DFT results

Q: What does DFT-HSE06 give for oxygen vacancy in Mo(110)/amorphous Al2O3/Mo(110) capacitor stack (interface 1, 1.1 Å from the electrode's outermost plane, site bonded to 1 Al and 3 Mo, 8.9×10¹³ /cm²) (remark: one site in one model; only its sign was checked against measurements)?
A: The change in electron barrier height, ΔΦB,n (positive = higher EWF) is 0.06 eV.

Q: What does DFT-HSE06 give for the O_N substitution in the TiN(001)/amorphous SiO2/TiN(001) sandwich containing 1.7 extra O per nm² (outermost electrode layer at interface 1, site coordinated by 5 Ti, 8.6×10¹³ cm⁻²) (remark: one site in one model; only its sign was checked against measurements)?
A: The change in electron barrier height, ΔΦB,n (positive = higher EWF) is -0.03 eV.

Q: What does DFT-PBEsol give for Al on Hf's site in a stack of amorphous HfO2 and amorphous SiO2 between TiN(001) electrodes with 1.7 more O per nm² (2.4 Å from the outermost electrode plane at interface 1 (with a-HfO2), site bonded to 1 N and 6 O, 8.6×10¹³ cm⁻²) (remark: one site in one model; only its sign was checked against measurements)?
A: The change in electron barrier height, ΔΦB,n (positive = higher EWF) is 0.18 eV.

Q: What does DFT-HSE06 give for oxygen vacancy in W(110)/amorphous HfO2/W(110) capacitor stack (interface 2, 1.3 Å from the electrode's outermost plane, site bonded to 1 Hf and 3 W, 8.8×10¹³ /cm²) (remark: one site in one model; only its sign was checked against measurements)?
A: The change in electron barrier height, ΔΦB,n (positive = higher EWF) is 0.03 eV.

Task: estimate the DFT-HSE06 result for F on N's site in a stack of monoclinic HfO2(010) between TiN(001) electrodes (in the electrode's outer plane at interface 1, at a site bonded to 5 Ti, 9.4×10¹³ per cm²) (remark: one site in one model; only its sign was checked against measurements).
Answer: change in electron barrier height, ΔΦB,n (positive = higher EWF) -0.13 eV

Task: estimate the DFT-PBEsol result for N on O's site in a stack of amorphous ZrO2 between Pt(111) electrodes (1.0 Å from the electrode's outer plane at interface 1, at a site bonded to 1 Pt + 3 Zr, 9.9×10¹³ per cm²) (remark: one site in one model; the defect moves or rebonds away from this site; includes a wider rearrangement of the stack; another form of the defect shifts it differently; only its sign was checked against measurements).
Answer: change in electron barrier height, ΔΦB,n (positive = higher EWF) -0.10 eV

Task: estimate the LAK result for C on O's site in a stack of orthorhombic Hf0.5Zr0.5O2 between TiN(111) electrodes with 5.6 more O per nm² (1.4 Å from the electrode's outer plane at interface 1, at a site bonded to 2 Hf + 3 Ti, 6.3×10¹³ per cm²) (remark: one site in one model; the oxide holds a little charge at the Fermi level; only its sign was checked against measurements).
Answer: change in electron barrier height, ΔΦB,n (positive = higher EWF) 0.15 eV

Q: What does DFT-PBEsol give for Al_Hf in the TaN(001)/m-HfO2(001)/TaN(001) stack (3.2 Å from the electrode's outer plane at interface 1, in the monoclinic HfO2, at a site bonded to 1 N + 6 O, 7.5×10¹³ per cm²) (remark: one site in one model; the defect moves or rebonds away from this site; includes another atom's leaving its site; includes a wider rearrangement of the stack; only its sign was checked against measurements)?
A: The change in electron barrier height, ΔΦB,n (positive = higher EWF) is 0.11 eV.

Task: estimate the DFT-PBEsol result for Y_Hf in a-HfO2 between ruthenium electrodes with (0001) surfaces (interface 1, 2.7 Å from the electrode's outermost plane, site bonded to 5 O and 3 Ru, 10.5×10¹³ /cm²) (remark: one site in one model; only its sign was checked against measurements).
Answer: change in electron barrier height, ΔΦB,n (positive = higher EWF) 0.23 eV

Q: What does DFT-r2SCAN give for N substituting for O in a TiN(001)/monoclinic ZrO2(010)/TiN(001) stack (3.4 Å from the electrode's outer plane at interface 1, in the monoclinic ZrO2, at a site bonded to 1 Ti + 2 Zr, 9.2×10¹³ per cm²) (remark: one site in one model; the defect moves or rebonds away from this site; another form of the defect shifts it differently; includes a wider rearrangement of the stack; only its sign was checked against measurements)?
A: The change in electron barrier height, ΔΦB,n (positive = higher EWF) is 0.34 eV.

Q: What does DFT-r2SCAN give for interstitial H in a stack of orthorhombic Hf0.5Zr0.5O2 between W(001) electrodes (1.5 Å from the electrode's outer plane at interface 2, 7.5×10¹³ per cm²) (remark: one site in one model; only its sign was checked against measurements)?
A: The change in electron barrier height, ΔΦB,n (positive = higher EWF) is -0.04 eV.

Task: estimate the DFT-HSE06 result for interstitial O in a stack of amorphous SiO2 between Ru(0001) electrodes with 1.1 more O per nm² (3.5 Å inside the electrode from interface 1, 10.5×10¹³ per cm²) (remark: one site in one model; run without spin; only its sign was checked against measurements).
Answer: change in electron barrier height, ΔΦB,n (positive = higher EWF) -0.08 eV

Task: estimate the DFT-r2SCAN result for an oxygen vacancy in an O-rich W(110)/a-SiO2/W(110) stack (1.8 additional O per nm²) (interface 2, 1.7 Å from the electrode's outermost plane, site bonded to 1 Si and 2 W, 8.8×10¹³ /cm²) (remark: one site in one model; includes a wider rearrangement of the stack; only its sign was checked against measurements).
Answer: change in electron barrier height, ΔΦB,n (positive = higher EWF) 0.09 eV

Task: estimate the DFT-PBEsol result for O interstitial in an O-enriched TiN(001)/a-Ta2O5/TiN(001) stack (+5.2 O/nm²) (at interface 2, 1.8 Å away from the last atomic plane of the electrode, 8.6×10¹³ cm⁻²) (remark: one site in one model; includes another atom's leaving its site; only its sign was checked against measurements).
Answer: change in electron barrier height, ΔΦB,n (positive = higher EWF) -0.14 eV

Task: estimate the DFT-PBEsol result for C on O's site in a stack of monoclinic HfO2(001) between TaC(001) electrodes (1.3 Å from the electrode's outer plane at interface 1, at a site bonded to 2 Hf + 1 Ta, 7.5×10¹³ per cm²) (remark: one site in one model; the defect moves or rebonds away from this site; another form of the defect shifts it differently; only its sign was checked against measurements).
Answer: change in electron barrier height, ΔΦB,n (positive = higher EWF) 0.03 eV

Task: estimate the DFT-r2SCAN result for an N vacancy in a stack of amorphous Al2O3 between TiN(001) electrodes with 5.2 more O per nm² (4.3 Å inside the electrode from interface 1, at a site bonded to 6 Ti, 8.6×10¹³ per cm²) (remark: one site in one model; only its sign was checked against measurements).
Answer: change in electron barrier height, ΔΦB,n (positive = higher EWF) -0.02 eV

Task: estimate the DFT-PBEsol result for a Ru vacancy in a stack of amorphous Al2O3 between Ru(0001) electrodes (interface 1, electrode-side interfacial plane, coordination 1 O + 9 Ru, 10.5×10^13 cm^-2) (remark: one site in one model; includes a wider rearrangement of the stack; only its sign was checked against measurements).
Answer: change in electron barrier height, ΔΦB,n (positive = higher EWF) -0.06 eV

Task: estimate the DFT-HSE06 result for F on O's site in a stack of amorphous Al2O3 between TaN(001) electrodes (interface 1, 2.0 Å from the electrode's outermost plane, site bonded to 2 Al and 1 Ta, 8.0×10¹³ /cm²) (remark: one site in one model; only its sign was checked against measurements).
Answer: change in electron barrier height, ΔΦB,n (positive = higher EWF) -0.22 eV

Task: estimate the LAK result for oxygen vacancy in W(110)/amorphous Al2O3/W(110) capacitor stack (interface 1, 1.4 Å from the electrode's outermost plane, site bonded to 1 Al and 3 W, 8.8×10¹³ /cm²) (remark: one site in one model; another form of the defect shifts it differently; only its sign was checked against measurements).
Answer: change in electron barrier height, ΔΦB,n (positive = higher EWF) -0.36 eV

Task: estimate the LAK result for H_i in the Mo(110)/a-SiO2/Mo(110) stack with 1.8 excess O per nm² (3.8 angstrom beneath interface no. 1 within the electrode, 8.9×10¹³ per square centimetre) (remark: one site in one model; includes a wider rearrangement of the stack; only its sign was checked against measurements).
Answer: change in electron barrier height, ΔΦB,n (positive = higher EWF) -0.03 eV

Task: estimate the DFT-PBEsol result for H on O's site in a stack of monoclinic HfO2(010) between Mo(110) electrodes (interface 1, 1.8 Å from the electrode's outermost plane, site bonded to 2 Hf and 2 Mo, 9.4×10¹³ /cm²) (remark: one site in one model; the defect moves or rebonds away from this site; only its sign was checked against measurements).
Answer: change in electron barrier height, ΔΦB,n (positive = higher EWF) 0.01 eV